Calculated properties

- one-electron aqueous reduction converting [MoOF(OH)3(H2O)]⁻ into [MoF(OH)5]²⁻: ωB97M-V/SMD//B3LYP-D4 with 12 explicit outer waters (remark: the method's mean absolute error on like measurements is 0.19 V) standard-state reduction potential referenced to SHE -0.85 V